amorphous HfO2 with 6.7 OH per 100 Å², then with 6.7 OH per 100 Å² replaced by Br, recoil ejection of HfBr3 from the surface, whole-group outward normal kick of HfBr3 (shared ligands counted), surface bonds 2 Hf-O + 1 Br-Hf, Hf depth 2.07 Å below the highest atom, 1.19 nm² cell at 0 K / r2SCAN molecular dynamics (remark: not checked against measurements; a learned potential made the glass) / outward kinetic energy left to the HfBr3O once it has escaped (estimated after a recoil of 11.16 eV) 0.81 eV / outward kinetic energy left to the HfBr3O once it has escaped (estimated after a recoil of 12.08 eV) 1.72 eV